Computed values

| crystal | symmetry | theory | result |
|---|---|---|---|
| SrAg4Ge2 | Cmmm | r2SCAN | Ag 4d PDOS per atom integrated over occupied states 9.8; barycentre of the filled part of the Ag 4d band referenced to the Fermi energy -4.91 eV; Ge 4s PDOS per atom integrated over occupied states 1.6; barycentre of the filled part of the Ge 4s band referenced to the Fermi energy -8.66 eV; Ge 4p PDOS per atom integrated over occupied states 3.4; barycentre of the filled part of the Ge 4p band referenced to the Fermi energy -2.81 eV |
| AcSnF7 | P21 | r2SCAN | Ac 6d PDOS per atom integrated over occupied states 0.8; centre of gravity of the occupied Ac 6d states with respect to the top of the valence band -1.89 eV; Ac 5f PDOS per atom integrated over occupied states 0.4; centre of gravity of the occupied Ac 5f states with respect to the top of the valence band -1.31 eV; Sn 5s PDOS per atom integrated over occupied states 0.5; centre of gravity of the occupied Sn 5s states with respect to the top of the valence band -5.43 eV |
| Eu5Si3H | I422 | r2SCAN | H 1s PDOS per atom integrated over occupied states 1.1; barycentre of the filled part of the H 1s band referenced to the Fermi energy -4.18 eV |
| Na4Np3PuS8 | R-3m | r2SCAN | S 3p PDOS per atom integrated over occupied states 4.7; centre of gravity of the occupied S 3p states with respect to the top of the valence band -3.44 eV |